When the reaction Ru(EtCp)(dmpd) → C14H19Ru* + H* (by C-H scission; Ru(EtCp)(dmpd) = (2,4-dimethylpentadienyl)(ethylcyclopentadienyl)ruthenium) at a full inhibitor layer of pyridine (bound by pyridine → pyridine*; 2.5 per nm²), less one molecule per cell, on bare Ru(0001) (1.57 nm² cell, gas at 10 Pa) is calculated with transition-state theory on r2SCAN+rVV10 (remark: not checked against measurements; an unconfirmed saddle; assumes that the H is carried off; with estimated vibrations), the log10 of the net rate per site in s⁻¹ at 150 °C, for this reaction in the absence of competing ones is 4.2, the log10 of the net rate per site in s⁻¹ at 250 °C, for this reaction in the absence of competing ones is 4.1 and the log10 of the net rate per site in s⁻¹ at 350 °C, for this reaction in the absence of competing ones is 4.1. We ran transition-state theory on rev-vdW-DF2//r2SCAN+rVV10 on the reaction [C7H5O2]* + Ru(tmm)(CO)3 → [C7H5O2]Ru(tmm)(CO)2* + CO (Ru(tmm)(CO)3 = tricarbonyl(trimethylenemethane)ruthenium) at a full inhibitor layer of benzoic acid (bound by PhCOOH + OH* → C7H5O2* + H2O; 0.7 per nm²) on methylated amorphous SiO₂ with 2.8 Si-CH₃/nm² and 1.4 OH/nm² (model of SiOCH) (1.45 nm² supercell, gas pressure 10 Pa) (remark: not checked against measurements; an unconfirmed saddle; one patch of a glass that a learned potential made; the slab may have a lower form; with estimated vibrations) and found that its log10 of the net rate per site in s⁻¹ at 150 °C, for this reaction in the absence of competing ones is -17.5, its log10 of the net rate per site in s⁻¹ at 250 °C, for this reaction in the absence of competing ones is -14.3 and its log10 of the net rate per site in s⁻¹ at 350 °C, for this reaction in the absence of competing ones is -12.1. When the reaction [C5H7O2]* + Mo(PhEt)2 → [C5H7O2]Mo(PhEt)* + PhEt (Mo(PhEt)2 = bis(ethylbenzene)molybdenum) at a full inhibitor layer of acetylacetone (enol) (bound by Hacac → C5H7O2* + ½ H2; 3.3 per nm²), less one molecule per cell, on bare Mo(110) (1.54 nm² cell, gas at 10 Pa) is calculated with transition-state theory on r2SCAN+rVV10 (remark: not checked against measurements; a spectator ligand has slipped on or left its metal; an upper limit; assumes that the by-product leaves freely; from a constrained structure, not a true saddle; the final products' energy is unknown; with estimated vibrations), the log10 of the net rate per site in s⁻¹ at 150 °C, for this reaction in the absence of competing ones is -13.6, the log10 of the net rate per site in s⁻¹ at 250 °C, for this reaction in the absence of competing ones is -11.4 and the log10 of the net rate per site in s⁻¹ at 350 °C, for this reaction in the absence of competing ones is -9.9. When the reaction O-H* + Ru(C6H6)(chd) → O-Ru(chd)(C6H6·H)* (Ru(C6H6)(chd) = (benzene)(1,3-cyclohexadiene)ruthenium) on a-Al₂O₃ slab with 7.2 surface OH per nm² (1.11 nm² supercell, gas pressure 10 Pa) is calculated with transition-state theory on optB88-vdW//r2SCAN+rVV10 (remark: r2SCAN+rVV10 missed its lab check on sticking probabilities; a lower path may exist; includes a surface proton's move; one patch of a glass that a learned potential made; the product can fall back, so it assumes a further step that takes 1 s; the slab has a lower form; with estimated vibrations), the log10 of the net rate per site in s⁻¹ at 150 °C, for this reaction in the absence of competing ones is -12.5, the log10 of the net rate per site in s⁻¹ at 250 °C, for this reaction in the absence of competing ones is -12.7, the log10 of the net rate per site in s⁻¹ at 350 °C, for this reaction in the absence of competing ones is -13.1 and the log10 of the net rate per site in s⁻¹ at 450 °C, for this reaction in the absence of competing ones is -13.4. When the reaction Ru(EtCp)2 → Ru(EtCp)* + EtCp* (Ru(EtCp)2 = bis(ethylcyclopentadienyl)ruthenium) at a full inhibitor layer of 3-hexyne (bound by hexyne → C6H9* + ½ H2; 3.4 per nm²) on clean W(110) (1.48 nm² supercell, gas pressure 10 Pa) is calculated with transition-state theory on optB88-vdW//r2SCAN+rVV10 (remark: not checked against measurements; from a constrained structure, not a true saddle; its electronic state is in doubt; the final products' energy is unknown; with estimated vibrations), the log10 of the net rate per site in s⁻¹ at 150 °C, for this reaction in the absence of competing ones is -95.9, the log10 of the net rate per site in s⁻¹ at 250 °C, for this reaction in the absence of competing ones is -77.9 and the log10 of the net rate per site in s⁻¹ at 350 °C, for this reaction in the absence of competing ones is -65.7. When the reaction [C11H19O2]* + MoO2Cl2 → Cl* + [C11H19O2]MoO2Cl at a full inhibitor layer of 2,2,6,6-tetramethyl-3,5-heptanedione (enol) (bound by Hthd + NH2* → C11H19O2* + NH3; 1.7 per nm²), less one molecule per cell, on amorphous Si₃N₄ surface with 4.3 NH₂ nm⁻² and 4.3 NH nm⁻² (1.16 nm² supercell, gas pressure 10 Pa) is calculated with transition-state theory on HSE06-D3(BJ)//r2SCAN+rVV10 (remark: not checked against measurements; its edge-sharing tetrahedra may be unusually reactive; one patch of a glass that a learned potential made; the reference layer relaxed to a lower form; the slab has a lower form; with estimated vibrations), the log10 of the net rate per site in s⁻¹ at 250 °C, for this reaction in the absence of competing ones is -17.4, the log10 of the net rate per site in s⁻¹ at 400 °C, for this reaction in the absence of competing ones is -13.4 and the log10 of the net rate per site in s⁻¹ at 550 °C, for this reaction in the absence of competing ones is -11.0. We ran transition-state theory on optB88-vdW//r2SCAN+rVV10 on the reaction Ru(EtCp)2 → Ru(EtCp)* + EtCp* (Ru(EtCp)2 = bis(ethylcyclopentadienyl)ruthenium) at a full inhibitor layer of hexanethiol (bound by HexSH → C6H13S* + ½ H2; 6.1 per nm²), less one molecule per cell, on bare Cu(111) (1.48 nm² cell, gas at 10 Pa) (remark: not checked against measurements; from a constrained structure, not a true saddle; the final products' energy is unknown; the inhibitors move aside, over an unknown barrier; with estimated vibrations) and found that its log10 of the net rate per site in s⁻¹ at 150 °C, for this reaction in the absence of competing ones is -65.7, its log10 of the net rate per site in s⁻¹ at 250 °C, for this reaction in the absence of competing ones is -53.3 and its log10 of the net rate per site in s⁻¹ at 350 °C, for this reaction in the absence of competing ones is -44.8. When the reaction HBpin → C6H12BO2* + H* (by C-H scission, on the surface's metal atoms; HBpin = pinacolborane) on bare TiN(100) (1.16 nm² cell, gas at 10 Pa) is calculated with transition-state theory on optB88-vdW//r2SCAN+rVV10 (remark: r2SCAN+rVV10 missed its lab check on sticking probabilities; assumes that the H is carried off; with estimated vibrations), the log10 of the net rate per site in s⁻¹ at 150 °C, for this reaction in the absence of competing ones is -11.0, the log10 of the net rate per site in s⁻¹ at 250 °C, for this reaction in the absence of competing ones is -6.7, the log10 of the net rate per site in s⁻¹ at 350 °C, for this reaction in the absence of competing ones is -5.3 and the log10 of the net rate per site in s⁻¹ at 450 °C, for this reaction in the absence of competing ones is -4.8. When the reaction C6H17N2Si* + H2 → SiMe2(NMe2)2 + H* at a full inhibitor layer of bis(dimethylamino)dimethylsilane (bound by SiMe2(NMe2)2 → SiC6H17N2* + ½ H2; 0.7 per nm²) on clean Co(0001) (1.47 nm² supercell, gas pressure 10 Pa) is calculated with transition-state theory on r2SCAN+rVV10 (remark: this method missed its lab check on layers' densities and losses; a higher saddle may lie on the way; includes a rearrangement of the surface), the log10 of the net rate per site in s⁻¹ at 150 °C, for this reaction in the absence of competing ones is 1.4, the log10 of the net rate per site in s⁻¹ at 250 °C, for this reaction in the absence of competing ones is 2.2, the log10 of the net rate per site in s⁻¹ at 350 °C, for this reaction in the absence of competing ones is 2.7 and the log10 of the net rate per site in s⁻¹ at 450 °C, for this reaction in the absence of competing ones is 3.1. When the reaction O-H* + HfCp2Me2 → O-Hf(C5H5)2Me* + CH4 (HfCp2Me2 = bis(cyclopentadienyl)dimethylhafnium) at a full inhibitor layer of acetylacetone (enol) (bound by Hacac + OH* → C5H7O2* + H2O; 3.3 per nm²), less one molecule per cell, on a-HfO₂ slab with 6.7 surface OH per nm² (1.19 nm² supercell, gas pressure 10 Pa) is calculated with transition-state theory on HSE06-D3(BJ)//r2SCAN+rVV10 (remark: not checked against measurements; a higher saddle may lie on the way; a spectator ligand has slipped on or left its metal; an unconfirmed saddle; one patch of a glass that a learned potential made; the separated products may be too high; with estimated vibrations), the log10 of the net rate per site in s⁻¹ at 150 °C, for this reaction in the absence of competing ones is -23.5, the log10 of the net rate per site in s⁻¹ at 250 °C, for this reaction in the absence of competing ones is -19.5 and the log10 of the net rate per site in s⁻¹ at 350 °C, for this reaction in the absence of competing ones is -16.8. When the reaction O-[C5H13O2Si]* + HfCl4 → O-HfCl3* + [C5H13O2Si]Cl at a full inhibitor layer of trimethoxy(propyl)silane (bound by Si(nPr)(OMe)3 + H* → SiC5H13O2* + CH4O; 1.6 per nm²) on amorphous Ta2O5 with 4.7 OH per nm² (1.27 nm² cell, gas at 10 Pa) is calculated with transition-state theory on optB88-vdW//r2SCAN+rVV10 (remark: not checked against measurements; one patch of a glass that a learned potential made; the slab has a lower form; with estimated vibrations), the log10 of the net rate per site in s⁻¹ at 150 °C, for this reaction in the absence of competing ones is -10.7, the log10 of the net rate per site in s⁻¹ at 250 °C, for this reaction in the absence of competing ones is -6.2 and the log10 of the net rate per site in s⁻¹ at 350 °C, for this reaction in the absence of competing ones is -4.0. When the reaction Si-H* + Hf(NEtMe)4 → Si-Hf(NEtMe)3* + HNEtMe (Hf(NEtMe)4 = tetrakis(ethylmethylamido)hafnium) on Si(100)-(2×1):H with one H per dimer atom (1.18 nm² supercell, gas pressure 10 Pa) is calculated with transition-state theory on ωB97M-V//r2SCAN+rVV10 (remark: r2SCAN+rVV10 missed its lab check on sticking probabilities; crowded by its periodic images), the log10 of the net rate per site in s⁻¹ at 150 °C, for this reaction in the absence of competing ones is -2.2, the log10 of the net rate per site in s⁻¹ at 250 °C, for this reaction in the absence of competing ones is -2.4, the log10 of the net rate per site in s⁻¹ at 350 °C, for this reaction in the absence of competing ones is -2.5 and the log10 of the net rate per site in s⁻¹ at 450 °C, for this reaction in the absence of competing ones is -2.5. When the reaction Ge-H* + GeH4 → Ge-GeH3* + H2 on Si₀.₅Ge₀.₅(100)-2×1 surface with one hydrogen atom bonded to each end of every dimer (1.22 nm² supercell, gas pressure 10 Pa) is calculated with transition-state theory on rev-vdW-DF2//r2SCAN+rVV10 (remark: this method missed its lab check on sticking probabilities; one random arrangement of the alloy), the log10 of the net rate per site in s⁻¹ at 150 °C, for this reaction in the absence of competing ones is -17.2, the log10 of the net rate per site in s⁻¹ at 250 °C, for this reaction in the absence of competing ones is -13.4, the log10 of the net rate per site in s⁻¹ at 350 °C, for this reaction in the absence of competing ones is -10.9 and the log10 of the net rate per site in s⁻¹ at 450 °C, for this reaction in the absence of competing ones is -9.0. We ran transition-state theory on r2SCAN+rVV10 on the reaction O-[C5H13O2Si]* + Hf(NMe2)4 → O-Hf(NMe2)3* + [C5H13O2Si]NMe2* (Hf(NMe2)4 = tetrakis(dimethylamido)hafnium) at a full inhibitor layer of trimethoxy(propyl)silane (bound by Si(nPr)(OMe)3 + H* → SiC5H13O2* + CH4O; 2.3 per nm²), less one molecule per cell, on hydroxylated (1̄11) surface of monoclinic ZrO₂, with 4.5 bridging OH groups per nm² (1.33 nm² supercell, gas pressure 10 Pa) (remark: not checked against measurements; from a constrained structure, not a true saddle; the product can fall back, so it assumes a further step that takes 1 s; the true top may be higher; with estimated vibrations) and found that its log10 of the net rate per site in s⁻¹ at 150 °C, for this reaction in the absence of competing ones is -25.8, its log10 of the net rate per site in s⁻¹ at 250 °C, for this reaction in the absence of competing ones is -20.9 and its log10 of the net rate per site in s⁻¹ at 350 °C, for this reaction in the absence of competing ones is -20.2.